HSE06//r2SCAN+rVV10 run on originally adsorbate-free diamond(100) with rows of non-buckled dimers in 2×1 order, with 19.8 F nm⁻² added by adsorption, reaction 1/2 F2(g) → F(surface), lateral cell area of 1.01 nm² (remark: r2SCAN+rVV10 missed its lab check on metals; a rebuilt layer, which a real surface needn't reach; r2SCAN+rVV10's magnetism here may be an artefact; this coverage is unstable against its neighbours, or a lower structure was missed) finished: mean reaction energy between zero coverage and this coverage = -3.02 eV, average ΔE of reaction over the coverage range from 15.8 per nm² to the present coverage = -0.23 eV
optB88-vdW//r2SCAN+rVV10 run on bare Cu(100), reaction aniline → NHPh* + H* (by N-H scission), 1.01 nm² cell (remark: r2SCAN+rVV10 missed its lab check on barriers) finished: activation energy from the adsorbed state = 1.21 eV, apparent activation energy relative to the separated reactants = 0.30 eV
rev-vdW-DF2 run on bare Mo(110), ordered monolayer of the carboxylic acid C3H6O2 (R-COOH → RCOO* + ½ H2, R = ethyl), 4.09 molecules per nm², 2 per cell (remark: this kind of calculation missed its lab check; such changes were mostly too negative; a carboxylate has bent over, and binds through its carbon too) finished: coating-induced work function change = -0.89 eV
ωB97M-V//r2SCAN+rVV10 with a CCSD(T) cluster correction run on hydroxylated α-cristobalite SiO2(101) surface with a single-silanol density of 4.9 OH/nm², etch step (*O)3SiF + CH2F2(g) → (*O)2SiF2 + *OCH2F (CH2F2 breaking the Si-O back bond), lateral cell area of 1.63 nm² (remark: r2SCAN+rVV10 missed its lab check on barriers) finished: activation barrier relative to the adsorbed state = 2.91 eV, ETS relative to the separated reactants = 2.53 eV, activation energy of the reverse reaction = 2.32 eV
PBEsol ΔSCF on r2SCAN+rVV10 geometries run on α-Al2O3 (0001) (hydroxylated, bridging OH: 15.3 nm⁻²), O atom (bonded to H and C) of intact adsorbed CF3COOH, adsorbate coverage of 0.73 per nm² (remark: its lab check passed, but had no case like this; partly dissociated, with a bond stretched by over 18%) finished: BE(O 1s) relative to E_vac of the surface prior to adsorption (single-line experimental calibration) = 537.15 eV, ΔBE(O 1s) vs. the substrate peak = 2.81 eV
CCSD(T)//PBE0-D3(BJ) run on gas-phase reaction SbBr3 + H2O → SbBr2(OH) + HBr (remark: not checked against measurements) finished: ΔH_298K for the reaction = 51.5 kJ/mol
r2SCAN meta-GGA run on CsK2 in P63/mmc finished: lattice parameter along the a axis = 9.231 Å, unit-cell edge length c = 15.074 Å [measured: a = 9.07, c = 14.76 Å (C14 Laves (MgZn2 type))]
PBE0-D3(BJ) run on gas-phase reaction TeH(vinyl) → TeH2 + C2H2 (remark: not checked against measurements) finished: ΔH_298K for the reaction = 160.2 kJ/mol, reaction entropy at a temperature of 298 K and a pressure of 1 bar = 122 J/(mol K)
r2SCAN with HSE06 band edges run on rutile magnesium fluoride, O_F center (remark: this method missed its lab check on levels) finished: ZPL energy for hole capture by the -1 charge state = 5.17 eV, reorganization energy for hole capture by the q = -1 defect = 1.77 eV, average phonon energy for hole capture in charge state -1 = 62 meV, lower bound on the HR factor for hole capture at charge -1 = 28.4, crossing-point barrier for nonradiative multiphonon hole capture by the center in charge state -1 = 1.62 eV, free-to-bound emission linewidth at 300 K (hole capture in charge state -1) = 0.86 eV
scalar-relativistic r2SCAN run on free pair of neutral neon and chlorine atoms, most stable electronic state found within the spin-unrestricted approach finished: total spin squared ⟨S²⟩ at an interatomic distance of 0.9 Å = 0.75, total spin squared ⟨S²⟩ at an interatomic distance of 1 Å = 0.75, total spin squared ⟨S²⟩ at an interatomic distance of 1.1 Å = 0.75, total spin squared ⟨S²⟩ at an interatomic distance of 1.2 Å = 0.75, total spin squared ⟨S²⟩ at an interatomic distance of 1.3 Å = 0.75, total spin squared ⟨S²⟩ at an interatomic distance of 1.4 Å = 0.75
LAK on r2SCAN geometries run on amorphous InGaZnO4 (a-InGaZnO4), O vacancy (charge +1; the missing O was bonded to 2 In, 1 Ga and 1 Zn; nearest metals In at 2.0 Å, Zn at 2.2 Å, Ga at 2.3 Å, In at 2.8 Å and Zn at 3.2 Å) (remark: not checked against measurements; a learned potential made the glass; it may ionize in a larger cell; this form is never the stable one in HSE06) finished: root-mean-square width of the entire electron spin resonance spectrum arising from indium, gallium and hydrogen hyperfine interactions = 310.3 mT, rms EPR linewidth ΔB_rms (whole pattern, In, Ga and H hyperfine structure, top-contributing nucleus left out) = 10.9 mT, spin participation ratio (as a fraction of a cell of about 170 atoms) = 0.051
ωB97M-V//ωB97X-D3(BJ) run on SF2⁺ formation from gaseous SF3⁺ by neutral loss of F (remark: not checked against measurements) finished: 0 K dissociation energy = 4.17 eV
HSE06 hybrid DFT run on H at an O vacancy site in amorphous In Zn oxide with In and Zn in the atomic ratio 1:5, averaged over 4 sites with neighbourhood 1 In + 3 Zn (remark: a learned potential made the glass; not checked against measurements) finished: energy change per H on filling the vacancy from H2 gas (negative if energy is released), charge state 0 when empty and +1 when filled, EF = EC = -0.60 eV, energy change per H on filling the vacancy from H2 gas (negative if energy is released), charge state +2 when empty and +1 when filled, EF = EC = -0.75 eV
RPBE at r2SCAN's lattice run on monoclinic HfO2 in P21/c, interstitial B, charge +1, C1 symmetry finished: average distance between the defect B atom and 2 neighboring O atoms = 1.426 Å
LDA on r2SCAN+rVV10 geometries run on a free-standing (112) film of 8 cation layers cut from tetragonal (P42/nmc) ZrO2, indexed on a 3.6 × 3.6 × 5.2 Å cell, with 1 × (O replaced by NH) on each face per 37 Å² cell (remark: not checked against measurements) finished: relative energy of the parent bulk polymorph, referenced to bulk monoclinic P21/c = 54.7 meV per cation
scalar-relativistic ωB97M-V run on an isolated pair of neutral Cd and Ir atoms, lowest electronic state found, head-on collision, by centre-of-mass energy (remark: not checked against measurements; lacks spin-orbit coupling, which matters here) finished: distance of closest approach at 1 eV = 2.135 Å, distance of closest approach at 3 eV = 1.987 Å, distance of closest approach at 10 eV = 1.770 Å, distance of closest approach at 30 eV = 1.521 Å, distance of closest approach at 100 eV = 1.238 Å